First-principles data

gas-phase dissociative ionization e⁻ + Zr(vinyl)Cl3 → Zr(vinyl)Cl2 + Cl⁺ + 2 e⁻ by ωB97M-V//ωB97X-D3(BJ) (remark: not checked against measurements) → E_th (thermochemical, 0 K) 17.87 eV
gas-phase dissociative ionization e⁻ + SiMeBr2 → SiBr2⁺ + CH3 + 2 e⁻ by B2GP-PLYP-D3(BJ)//ωB97X-D3(BJ) (remark: not checked against measurements) → E_th (thermochemical, 0 K) 11.19 eV